DFT results

formula	space group	case	method	remark	result
YLuO3	P3m1	-	PBE	-	static dielectric constant 21.3
Ca2Rb2Cl5Br	Cmmm	-	RPBE	doubtful	mh* (harmonic average over directions) 1.700 mₑ
ZnCo3F8	P2/m	-3% [010] uniaxial strain	PBE	-	maximum local spin moment 2.705 Bohr magnetons; strain energy 4.210 meV/atom; σ (uniaxial, tension positive) -3.506 GPa
Al2PdRu	P4/mmm	-	r²SCAN	doubtful: it includes the strain energy of another functional's geometry	ΔHf -0.88 eV/atom
RuCo3NiSi10	Cm	at 8 GPa	r2SCAN+rVV10	doubtful: the cells may differ in a second way, such as a distortion that only some of them made, so their differences needn't come from the stated change	average DOS within approximately ±0.4 eV of the Fermi level 0.254 states/eV per atom
GeBi2S2Te2	I-4m2	-	PET-OMAD-S (machine-learned potential)	-	V/N 27.1 Å^3/atom
calcium sulfate (CaSO4)	F-43m	-	r²SCAN	-	calculated direct band gap 5.756 eV
PdPtRb4F12	R-3m	under 1.5 GPa	PBE	-	lattice constant a 6.061 Å; lattice parameter c 29.70 Å; crystal density 4.594 g/cm^3; ⟨dNN⟩ 2.193 Å; minimum distance from F to its nearest neighbors 1.939 Å; distance from F to its farthest first-shell neighbor 1.969 Å